DFT results

Compound; Symmetry; Case; Method; Remark; Result; experimental value
β-MnO2; P42/mnm; neutral Mn vacancy, 24-atom cell, O-rich; LAK; doubtful: it includes the strain energy of another functional's geometry; defect formation enthalpy ΔH_f 5.21 eV; -
monoclinic PbCdHgSeTe₂; Cm; -; LAK; doubtful: it includes the strain energy of another functional's geometry; E_mix (ref. PbCd₂SeTe₂ and PbHg₂SeTe₂, both Cm) 1.099 meV/atom; -
trigonal Mg₃P₂; P-3m1; (11-20) surface, 10.3 Å thick film; PBE0@PBE; -; calculated direct gap E_g,dir 2.151 eV; bulk Mg3P2 (Ia-3): band gap 1.6 eV (approximate value)
hcp Fe; P6₃/mmc; (0001) surface, 9.6 Å thick film; r2SCAN meta-GGA; doubtful: it includes the strain energy of another functional's geometry; E_surf 3.19 J m-2; Fe (δ, Im-3m): mean surface energy 1.91 J/m² (at melting point, in argon, zero creep)
CoNiSi4; R-3m; neutral Ni-on-Si antisite (4-fold site), 24-atom cell; DFT (PBEsol); -; near-Fermi-level density of states (DOS, window half-width ≈ 0.4 eV) 0.370 states/eV per atom; -
cubic La₃Ce; Pm-3m; -; r2SCAN+SOC; -; "near-Fermi-level density of states (DOS, window half-width ≈ 0.4 eV) 2.588 states/eV per atom; mixing enthalpy (reference states: Ce and La, both in space group Fm-3m) 89.44 meV/atom"; -
RuNi; R-3m; -; r2SCAN meta-GGA; -; "near-Fermi-level density of states (DOS, window half-width ≈ 0.2 eV) 1.194 states/eV per atom; average Fermi velocity 4.039 10⁵ m/s"; -
antifluorite K₂Se; Fm-3m; -; DFT-LDA; -; "Hill shear modulus 8.87 GPa; E_VRH 23.38 GPa; elastic stiffness c11 35.42 GPa; elastic stiffness c12 14.27 GPa; elastic stiffness c44 7.88 GPa"; -
orthorhombic CoNiGeSi; Pmc2₁; (010) surface, 11.6 Å thick film; RPBE; doubtful: it includes the strain energy of another functional's geometry; E_surf 1.71 J m-2; -
orthorhombic EuAg₄Au; Cmmm; -; DFT (PBEsol); doubtful; "near-Fermi-level density of states (DOS, window half-width ≈ 0.4 eV) 1.042 states/eV per atom; spin polarization near the Fermi level 59.71 %"; -
monoclinic SnGe₂Te₃; Cm; (010) surface, 6.5 Å thick film; PET-OMAD-S (machine-learned potential); -; E_surf 0.49 J m-2; -
rhombohedral ordered Cd₀.₅Zn₀.₅S; R3m; (11-20) surface, 5.9 Å thick film; DFT (PBEsol); -; ionization potential 5.93 eV; -
demicheleite-(I) (BiSI); Pnma; (010) surface, 6.2 Å film; DFT (PBEsol); -; ionization potential 5.49 eV; "BiSI (Pnma): ionisation energy 6.1 eV (approximate; BiOI contamination observed on sample surface)"
Hf4CN3; C2/m; (010) surface, 4.8 Å film; SevenNet-0 (machine-learned potential); -; E_surf 2.60 J m-2; -
tetragonal PdNiGaAl; P4mm; (110) surface, 8.3 Å thick film; DFT (PBEsol); -; near-Fermi-level density of states (DOS, window half-width ≈ 0.2 eV) 0.462 states/eV per atom; -
rhombohedral ordered Cd₀.₃₇₅Hg₀.₁₂₅Zn₀.₅Se; R3m; -; DFT-LDA; -; mean atomic volume 24.3 Å³/atom; -
SnGe2SSe2; P3m1; -; DFT (PBEsol); -; "elastic stiffness c44 41.09 GPa; polycrystalline Poisson's ratio ν (Hill average) 0.234; longitudinal wave speed c_L in a polycrystal 4.044 km s⁻¹; S-wave velocity of the polycrystalline material 2.384 km s⁻¹; Debye temperature derived from elastic moduli 278.9 K"; -
monoclinic In₂AlAs₃; Cm; -; PET-MAD-S 1.6+D3(BJ) (machine-learned potential); -; highest phonon frequency at q = 0 for the cell used in the calculation 347.8 cm^-1; -
GeSb₂Se₂Te₂; -; neutral Sb-on-Ge antisite defect in a sheet, 28-atom supercell; rVV10; -; "thickness between the outermost atoms 11.13 Å; average outward movement of the atoms coordinating the defect site 0.073 Å; maximum change in position of a host atom 0.208 Å"; -
monoclinic PtNiSi₂; Pm; Ge substitutional on Si (next to 2 Ni, 4 Pt and 5 Si), Ge doping level: 16.7%; DFT (PBEsol); -; near-Fermi-level density of states (DOS, window half-width ≈ 0.4 eV) 0.295 states/eV per atom; -
W3Mo2; I4/mmm; -; EAM (force field); -; mean atomic volume 15.8 Å³/atom; -
rhombohedral PbTiCl₆; R3; -; PET-MAD-S 1.6+D3(BJ) (machine-learned potential); -; "Hill shear modulus 5.00 GPa; E_VRH 13.36 GPa; elastic stiffness c11 24.80 GPa; elastic stiffness c12 15.31 GPa; elastic stiffness c13 6.78 GPa; elastic stiffness c33 18.65 GPa"; -
orthorhombic AuCuIn₈; C222; -; PET-OMAD-S (machine-learned potential); -; formation energy from the elements -0.05 eV per atom; -
rhombohedral HfSiC₂; R3m; -; DFT (PBEsol); -; formation energy from the elements -0.03 eV per atom; -